First-principles data

Crystal & Space group & System & lab value & Theory & Remark & Result \\
\hline
TlPb & - & (11-20)-oriented film, t_film ≈ 10 Å, surface ∥ parent {110}_cubic, outermost Pb → Cd & - & DFT (PBEsol) & - & work function 3.90 eV \\
ZrTiSi4(010) slab & #38 & 5.4 Å thick & - & DFT-LDA & - & density of states within about 0.2 eV of the Fermi level 0.806 states/eV per atom \\
θ-Al2O3 & C2/m & (100) surface, 5.8 Å film & Al2O3 (amorphous): electron affinity 3 eV & r2SCAN meta-GGA & - & electron affinity 2.13 eV \\
InGa2Al3Te6 & - & nanosheet & - & r2SCAN meta-GGA & doubtful & ionization energy 5.29 eV \\
GaSe & - & nanosheet & - & DFT (PBEsol) & - & ionization energy 5.88 eV \\
Pb3Si2C3 & P3m1 & sheet, 1 layer & - & WC & - & density of states within about 0.2 eV of the Fermi level 0.215 states/eV per atom \\
WGeSi & I4mm & - & - & optB86b-vdW & doubtful: it includes the strain energy of another functional's geometry & formation energy -0.10 eV per atom \\
Mg2SSe & R-3m & - & - & HSE06@PBE & - & calculated smallest direct gap 3.776 eV \\
Al2Se3(010) slab & #9 & 13.4 Å thick & - & SCAN & doubtful: it includes the strain energy of another functional's geometry & surface energy 0.48 J/m² \\
ScSnGeSbSe5 & P3m1 & - & - & DFT (PBEsol) & - & hole mass (harmonic mean over directions) 0.509 m_e \\
Ga2AlP2As & P3m1 & (11-20) surface, 3.9 Å film & - & HSE06@PBE & - & calculated smallest direct gap 2.810 eV \\
MnP-type NiGe(010) slab & - & 5.2 Å thick & - & DFT-LDA & - & work function 4.47 eV \\
LaYH6O6 & #174 & - & - & MACE-MPA-0 (machine-learned potential) & - & volume 9.7 Å³ per atom \\
Ba2TaSnO6 & #225 & - & - & MACE-MPA-0 (machine-learned potential) & - & elastic Debye temperature 388.0 K \\
Mg2Mn3O8 & #12 & - & - & r2SCAN meta-GGA & - & mean distance from Mg to its 6 nearest neighbours 2.128 Å \\
Ge3Si2C & #156 & neutral O interstitial, 24-site supercell & - & r2SCAN meta-GGA & - & largest shift of a host atom 0.432 Å \\
Sn2ZnO3 & - & nanosheet & - & r2SCAN meta-GGA & doubtful: it relaxed to a cell whose proportions differ from the given one's by over 8% & electron affinity 2.82 eV \\
IrSe2 & C2/m & - & - & AM05 & - & density of states within about 0.4 eV of the Fermi level 0.287 states/eV per atom \\
NiClI & #160 & - & - & revPBE & doubtful: it includes the strain energy of another functional's geometry & formation energy -0.26 eV per atom \\
MgPbSeTe(11-20) slab & #160 & 8.5 Å thick & - & HSE06@PBE & - & ionization energy 5.43 eV \\
rocksalt ZrC(001) slab & - & 11.8 Å thick & - & WC & - & density of states within about 0.2 eV of the Fermi level 0.174 states/eV per atom \\
HfZr4C2N3 & #8 & substitutional B impurity at the C site (site 1 of 2), 1 in every 6 substituted & - & DFT (PBE) & doubtful: the average over energy may be far from the value at the Fermi level itself, and can even change the other way & density of states within about 0.4 eV of the Fermi level 0.251 states/eV per atom \\
Bi2Sb2SeTe5 & - & nanosheet & - & WC & - & electron affinity 4.52 eV \\
MgHgSe2 & #160 & substitutional P impurity at the Se site (next to 1 Hg and 3 Mg), 1 in every 14 substituted & - & SCAN & - & calculated widest gap near the Fermi level 0.572 eV; calculated gap between filled and empty levels 0.000 eV \\